a free-standing (011) film of 10 cation layers cut from polar orthorhombic (Pca21) HfO2, polar axis c, bare
functional: LDA on r2SCAN+rVV10 geometries
remark: not checked against measurements
energy of the uncleaved crystal above the bulk monoclinic phase (space group P21/c): 48.6 meV per cation

unsupported 6-cation-layer ZrO2 (110) slab cleaved from the tetragonal P42/nmc phase, indexed with a = 3.6 Å, b = 3.6 Å, c = 5.2 Å, 2 × (O → NH) per 26 Å² on each surface
functional: HSE06 on r2SCAN+rVV10 geometries
remark: not checked against measurements
energy of the uncleaved crystal above the bulk monoclinic phase (space group P21/c): 95.3 meV per cation

unsupported 6-cation-layer Hf0.5Zr0.5O2 (001) slab cleaved from the tetragonal P42/nmc phase, hkl for a 3.6 × 3.6 × 5.2 Å cell, Hf/Zr planes alternating, 1 × (O → 2 Cl) per face per 26 Å²
functional: r2SCAN on r2SCAN+rVV10 geometries
remark: not checked against measurements
energy of the uncleaved crystal above the bulk monoclinic phase (space group P21/c): 113.7 meV per cation